Calculated properties

DFT-r2SCAN predicts that a Hf self-interstitial in baddeleyite-type HfO<sub>2</sub> (total magnetization (μB): 0 for q = +2, 1 for q = +1) (remark: a lower electronic state was found; such energies were too low in their lab check) has a photon energy of vertical emission on electron capture at charge +2, if radiative of 0.37 eV and a vertical photoionization energy for electron emission from charge state +1 of 1.90 eV. HISS gives B on C's site in 4H-SiC (space group P63mc) (on the quasi-cubic site of C, net spin 1 μB at charge 0 and 0 μB at charge -1) (remark: such values missed their lab check) a photon energy of vertical emission on electron capture at charge 0, if radiative of 2.34 eV, a vertical photoionization energy for electron emission from charge state -1 of 3.31 eV, a vertical emission energy for radiative hole capture at charge state -1 of 0.37 eV and a vertical valence-band-to-defect transition energy, initial charge 0 of 1.34 eV. DFT-HSE06 predicts that interstitial N in α-quartz SiO2 (space group P3221) (net spin 1 μB at charge 0 and 0 μB at charge -1) (remark: such energies were too low in their lab check) has a photon energy of vertical emission on electron capture at charge 0, if radiative of 0.88 eV, a vertical photoionization energy for electron emission from charge state -1 of 5.45 eV, a vertical emission energy for radiative hole capture at charge state -1 of 2.37 eV and a vertical valence-band-to-defect transition energy, initial charge 0 of 6.94 eV. DFT-r2SCAN predicts that O on N's site in β-Si3N4 (space group P63/m) (on the N site with 3 Si neighbours at a mean 1.73 Å, net spin 1 μB at charge 0 and 0 μB at charge -1) (remark: one charge is never the lowest (negative U); such energies were too low in their lab check) has a photon energy of vertical emission on electron capture at charge 0, if radiative of 0.56 eV, a vertical photoionization energy for electron emission from charge state -1 of 3.00 eV, a vertical emission energy for radiative hole capture at charge state -1 of 1.99 eV and a vertical valence-band-to-defect transition energy, initial charge 0 of 4.43 eV. DD-r²SCAN predicts that the Bi–vacancy pair (Bi<sub>Si</sub>–V<sub>Si</sub>) in diamond cubic Si (total magnetization (μB): 1 for q = 0, 2 for q = -1) (remark: the spin is unsure; may be a broken-symmetry spin state; such values missed their lab check) has a photon energy of vertical emission on electron capture at charge 0, if radiative of 0.26 eV, a vertical photoionization energy for electron emission from charge state -1 of 0.47 eV, a vertical emission energy for radiative hole capture at charge state -1 of 0.68 eV and a vertical valence-band-to-defect transition energy, initial charge 0 of 0.89 eV.